DFT results

* Na2AuBr (Fm-3m): r²SCAN incompressibility 24 GPa
* CuSb3Zr2 (P-4m2): GGA-PBEsol (remark: without LO-TO splitting) top zone-centre optical mode 210 cm⁻¹
* Al3As2Sb (I-4m2): TASK (remark: doubtful) effective mass of electrons 0.34 m₀
* K2MgGeSe4 (I-42m): GGA-PBEsol incompressibility 24 GPa
* INaO6Sr2 (Fm-3m): DFT-LDA cell volume per atom 13 Å³ per atom
* F6InThTl (P-6), +3% biaxial strain in the (0001) plane, other dimensions held: PET-OMat-S (machine-learned potential) strain energy per atom 8.877 meV atom⁻¹, mean in-plane normal stress in the tension-positive convention 2.430 GPa
* Au3InSnBi (R3), +1.8% shear strain between [11-20] and [1-100]: HSE N(E) within ~0.2 eV of E_F 0.338 states/eV per atom, strain energy per atom 0.142 meV atom⁻¹, shear component of the stress tensor 0.095 GPa
* Mg2Sc6C (Fm-3m): GGA-PBEsol shear modulus (VRH average) 27.61 GPa, modulus of elasticity (Hill average) 72.22 GPa, elastic stiffness constant C11 74.34 GPa, elastic stiffness constant C12 56.87 GPa, elastic stiffness constant C44 56.64 GPa, Poisson's ratio (Voigt–Reuss–Hill average) 0.308